{"compound": "3C-SiC", "space_group": "F-43m", "system": "Mn substitutional on Si (MnSi), 3C polytype, charge 0, spin 3/2, about Cs symmetry, nucleus: Si with 4 C at 1.88 to 1.89 Å, 3.09 Å from the atom with the most spin, mean of 2 alike, the lower in isotropic coupling's size of 2 such", "method": "DD-PBE0 on HSE06 geometries", "remark": "the isotropic part lacks core polarization", "²⁹Si Fermi contact term [MHz]": -9.85, "A_dip(²⁹Si) (A∥ = A_iso + 2A_dip) [MHz]": -0.74}
{"compound": "Si", "system": "Zn-Ni pair (Zn_Si–Ni_i), charge -1, spin 1/2, about Cs symmetry, nucleus: Si with 4 Si at 2.36 Å, 5.88 Å from the atom with the most spin, mean of 2 alike", "method": "PBEsol on HSE06 geometries", "remark": "the isotropic part lacks core polarization", "²⁹Si Fermi contact term [MHz]": -16.2, "A_dip(²⁹Si) (A∥ = A_iso + 2A_dip) [MHz]": -2.41}